According to r2SCAN+rVV10, a single Sn adatom at a close-packed step of fcc Co(100) (remark: this method missed its lab check on metal adatoms) has an adsorption energy at the step foot, relative to the free atom (negative = bound) of -4.889 eV. According to r2SCAN+rVV10, a single Ti atom adsorbed at the B step edge (triangular microfacet) of Rh(111) (remark: this method missed its lab check on metal adatoms; the slab's magnetism may be an artefact) has an adsorption energy at the step foot, relative to the free atom (negative = bound) of -6.806 eV. According to r2SCAN+rVV10, Al/Al(111), single adatom at an A-type step with alternating Al and W edge atoms (remark: this method missed its lab check on metal adatoms; the adatom is metastable, as it's lower once it enters or rearranges the surface; probably depends on the cell's size; the slab's magnetism may be an artefact; the added element's arrangement is assumed) has an adsorption energy at the step foot, relative to the free atom (negative = bound) of -4.206 eV.